[r²SCAN on HSE06 geometries] diamond cubic Si, point defect S_{Si}, charge +1, spin 1/2, about Td symmetry, nucleus: S with 4 Si at 2.44 Å, part of the defect, 2.44 Å from the atom with the most spin (remark: the isotropic part lacks core polarization): isotropic ³³S hyperfine coupling a = 310 MHz, axial ³³S hyperfine coupling b (A∥ = a + 2b) = 0.00 MHz
[binary-encounter-Bethe (BEB) theory on G0W0 levels//ωB97X-D3(BJ)] gaseous Ru(CO)4(NCMe), name: (acetonitrile)tetracarbonylruthenium (remark: not checked against measurements): total electron-impact ionization cross section at 50 eV = 23.1 Å², total electron-impact ionization cross section at 70 eV = 25.1 Å², total electron-impact ionization cross section at 100 eV = 25.1 Å², total electron-impact ionization cross section at 200 eV = 20.9 Å², total electron-impact ionization cross section at 500 eV = 12.8 Å², total electron-impact ionization cross section at 1000 eV = 7.87 Å²
[harmonic transition-state theory on rev-vdW-DF2] reaction Ru(CH2CHCHCH2)(PhEt)* → Ru(CH2CHCHCH)(PhEt)* + H* on Ru(0001) precovered with 7.5 NH per nm², 1.59 nm² cell, PhEt: ethylbenzene (remark: this method missed its lab check on clean surfaces' barriers; an adsorbate's ring lies on the surface, and has nearly left its metal; the layer has a lower arrangement that the search missed; the barrier may be far too high, as the path may not begin at the reactant's lowest pose; may be too fast, as any rise to the separated fragments isn't counted): log10 of the forward rate constant in s⁻¹ (200 °C) = 2.6, log10 of the forward rate constant in s⁻¹ (300 °C) = 4.6, log10 of the forward rate constant in s⁻¹ (400 °C) = 6.0
[r²SCAN+rVV10] hydroxylated α-cristobalite SiO₂(101) (single silanols, 4.9 OH/nm²), band of the O-H stretch of OH bonded to Si (one mode per cell) at the reacting site before the step Y-O-H* + HfCl4 → Y-O-HfCl3* + HCl (earlier: YCp3 binds at O-H and loses Cp as CpH, then H2O replaces the grafted group's Cp with OH, releasing CpH (twice)), lateral cell size 1.6 nm² (remark: one OH had gained or lost an atom beforehand, which the equation doesn't show; noisy force constants): Cartesian force constant between the bond's two atoms (along the bond) = 49.3 eV/Å²
[HSE06 on r²SCAN geometries] a-Ga-Zn-O (cation ratio Ga:Zn = 1:5), Ga atom (bonded to 4 O; 3.12 Å from the defect) at an O vacancy (charge 0; the missing O was bonded to 1 Ga and 2 Zn; nearest metals Ga at 1.5 Å, Zn at 1.5 Å, Zn at 1.8 Å, Ga at 3.1 Å and Zn at 3.2 Å) (remark: such values missed their lab check; a learned potential made the glass): quadrupole coupling C_Q of ⁷¹Ga = -11.0 MHz
[binary-encounter-Bethe (BEB) theory on G0W0 levels//ωB97X-D3(BJ)] gaseous ReO(OH), name: hydroxooxorhenium (remark: not checked against measurements): peak total electron-impact ionization cross section = 9.31 Å², electron energy at the peak of the ionization cross section = 78 eV
[HSE06 on r²SCAN geometries] a-Ga-Zn-O (cation ratio Ga:Zn = 1:1), O atom (bonded to 2 Ga and 1 Zn; 3.56 Å from the defect) at interstitial H (charge +1; as a hydroxyl; nearest metals Zn at 2.2 Å, Ga at 2.3 Å, Zn at 2.4 Å, Zn at 2.6 Å and Ga at 2.6 Å) (remark: such values missed their lab check; a learned potential made the glass): quadrupole coupling C_Q of ¹⁷O = 6.54 MHz
[DFT-PBEsol] SiTi (space group Pnma), chemical (antisite) disorder, degree of long-range order 0.90 on a scale from 0 (random) to 1 (ordered), ferromagnetic initial guess (remark: relaxed without spin): density = 4.29 g/cm³, volume change from the perfect crystal with as many sites (uncertain by 0.5 points or more) = 1.3 %
[optB88-vdW//rev-vdW-DF2] Al(CH₃)₂Cl* → Al(CH₃)₂* + Cl* on Al-terminated RuAl(100) with 14.9 Al/nm² preadsorbed, simulation cell of 1.07 nm² in the surface plane (remark: the same calculation in rev-vdW-DF2 missed its lab check on clean surfaces' barriers; the layer is metastable): activation barrier from the adsorbed reactant = 0.26 eV, energy of the transition state relative to the gas-phase reactant = -1.00 eV, energy of the transition state less that on the clean surface, both relative to the gas = 0.28 eV
[TASK on r²SCAN geometries] 3C-SiC (F-43m) with B on 1.56% of the Si sites (7.6×10²⁰ cm⁻³), periodic array of neutral dopants, at the undoped r2SCAN lattice, no spin-orbit coupling (remark: not checked against measurements): Fermi level below the valence band edge (undoped host with as many holes in rigid bands) = 0.100 eV, density of states at the Fermi level (undoped host with as many holes in rigid bands) = 1e+22 per eV per cm³
[HSE06 ΔSCF on r²SCAN geometries] amorphous multicomponent oxide with In, Ga and Zn cations in a mole ratio of 1:4:1, Ga atom (neighbours O at 1.83, 1.87 and 1.88 Å; H at 1.60 Å; nearest metal Ga at 3.04 Å; 1.6 Å from the defect) at an O vacancy holding one H (charge -1; as H on metal; the missing O was bonded to 1 In, 1 Ga and 1 Zn; nearest metals Ga at 1.7 Å, In at 2.0 Å, Zn at 2.2 Å, Ga at 3.2 Å and Ga at 3.7 Å) (remark: not checked against measurements; a learned potential made the glass; metals trap two of the electrons, and in HSE06 such forms are almost never as stable as charge +1; without the cell's charged background, about 0.2 eV higher per unit of positive charge): core-level Ga 2p binding-energy shift (relative to its element's mean in the defect-free film) = 0.22 eV
[DFT (r2SCAN)] a-In-Ga-O (cation ratio In:Ga = 1:5), O atom (bonded to 1 In and 2 Ga at 1.80 to 2.34 Å), defect-free quenched configuration #3 (remark: such values missed their lab check; a learned potential made the glass): quadrupole coupling C_Q of ¹⁷O = 6.19 MHz, field-gradient asymmetry η = 0.52
[RPBE//rev-vdW-DF2] reaction Hf(N(CH3)2)3Cp(NH)* → Hf(N(CH3)2)2Cp(NH)* + N(CH3)2* on Hf/N-terminated HfN(100) (remark: this method puts whole depositions too far uphill): reaction energy (each species adsorbed separately) = -0.87 eV
[HSE06 ΔSCF on r²SCAN+rVV10 geometries] pristine bixbyite-type In₂O₃(111), C atom (in CHO2; bonded to H and 2 O) of reacted HCOOH (split into CHO2 (on In) and H (on O)), coverage = 0.56/nm2 (remark: other products may be lower; less sure, as electrons probably drifted into a level that the hole pulls down): core-level C 1s binding energy (from the vacuum level of the adsorbate-free surface, calibrated to one measured line) = 294.19 eV
[LAK on r²SCAN geometries] non-crystalline Ga₂O₃, Ga atom (bonded to 4 O; to 6 O without the defect; 3.90 Å from the defect) at interstitial H (charge -1; as a hydroxyl; nearest metals Ga at 2.4 Å, Ga at 2.6 Å, Ga at 2.6 Å, Ga at 2.7 Å and Ga at 2.8 Å) (remark: such values missed their lab check; a learned potential made the glass; metals trap two of the electrons; includes a lasting rearrangement of the glass): quadrupole coupling C_Q of ⁷¹Ga = 28.1 MHz
[DFT (r2SCAN)] amorphous multicomponent oxide with In, Ga and Zn cations in a mole ratio of 2:1:3, O atom (bonded to 1 In and 2 Zn; 2.78 Å from the defect) at an O vacancy (charge +2; the missing O was bonded to 2 Ga and 2 Zn; nearest metals Ga at 2.1 Å, Zn at 2.2 Å, Zn at 2.4 Å, Ga at 2.4 Å and Zn at 3.2 Å) (remark: such values missed their lab check; a learned potential made the glass): quadrupole coupling C_Q of ¹⁷O = 4.90 MHz, field-gradient asymmetry η = 0.32
[ωB97M-V/SMD//B3LYP-D4 with 12 explicit outer waters] [TeF₂(OH)₃]⁻ dissolved in water, sq. pyramidal, singlet: total intrinsic atomic orbital charge on the outer waters = -0.23 e
[r²SCAN+rVV10] polar Pca2_1 Hf₀.₅Zr₀.₅O₂(001) slab between the N faces of two TiN(111) electrodes shorted together, 8 cation planes thick, ordered alloy, rock-salt TiN strained to fit the film, abrupt single-domain model, polarization counted from cubic fluorite, with 1 O added for each outermost cation at its top interface, polarized away from the top interface, at the interface that the polarization points toward (remark: not checked against measurements; an electrode reconstructed; the film reconstructed here): areal density of contacts from the film's O to the electrode's Ti = 1.3 per nm², shortest length of contacts from the film's O to the electrode's Ti = 1.95 Å, mean length of contacts from the film's O to the electrode's Ti = 1.95 Å, areal density of contacts from the film's Hf to the electrode's N = 3.8 per nm², shortest length of contacts from the film's Hf to the electrode's N = 2.31 Å, mean length of contacts from the film's Hf to the electrode's N = 2.39 Å
[LAK + defect scattering theory] RhSi (space group Pnma), P on Si's site near Si on Rh's site (remark: not checked against measurements; only the initial slope, as a whole at.% may add far less): residual resistivity in the dilute limit (averaged over directions) = 226 μΩ cm per at.%
[DFT (r2SCAN)] V_O + Cl near the interface of a-HfO₂ on a-SiO₂, at a depth of 0.3 Å in amorphous HfO₂ from interface 1 (remark: one site in one model; a lower structure may be missing; not checked against measurements): binding energy (positive if bound) relative to a free Cl atom (Fermi level at the VBM of amorphous HfO2) = 1.34 eV, binding energy (positive if bound) relative to a free Cl atom (Fermi level at mid-gap of amorphous HfO2) = 3.56 eV
[RPBE//rev-vdW-DF2] the reaction RhCl(PF3)2* + Al* → Rh(PF3)2* + AlCl* on Rh(211) precovered with 5.6 Al per nm², 1.78 nm² cell (remark: an adsorbed state may be short-lived; it may split as it lands): activation barrier from the separately adsorbed reactants = 0.04 eV
[rev-vdW-DF2] CH₂OH adsorbed on the Mo(110) surface precovered with 5.3 × 10^14 Cl atoms/cm², simulation cell of 1.12 nm² in the surface plane (remark: the layer rearranges into a higher form than its reference, and a lower one may exist): net Bader charge on the adsorbate = -0.45 e, work function change on adsorption = -0.28 eV, highest harmonic wavenumber of the adsorbate = 3542 cm-1
[DFT (r2SCAN)] interstitial Co in a-C:H (36 at.% H), in charge state 0, mean value across supercells (remark: not checked against measurements; the glass is a bond-switching model; charge or spin leaves the guest in some cells; the glass settles at the lowest site, which raises the barrier; a lower path may be missing): barrier to migrate 10 Å from its lowest site = 2.60 eV
[DFT (r2SCAN)] amorphous In-Zn oxide (In:Zn = 1:5), O atom (neighbours Zn at 1.95 Å (which has 4 O), Zn at 1.96 Å (4 O), Zn at 2.17 Å (5 O), In at 2.18 Å (6 O); 3.18 Å from the defect) at an O vacancy holding one H (charge +1; as H on metal; the missing O was bonded to 4 Zn; nearest metals Zn at 1.9 Å, Zn at 2.0 Å, Zn at 2.1 Å, Zn at 3.1 Å and Zn at 3.1 Å) (remark: such values missed their lab check; a learned potential made the glass): quadrupole coupling C_Q of ¹⁷O = 5.55 MHz, field-gradient asymmetry η = 0.31